Simulation summary

As2Se5 (Fdd2) by PET-OMAD-S (machine-learned potential) => average volume per atom 29.0 Å³/atom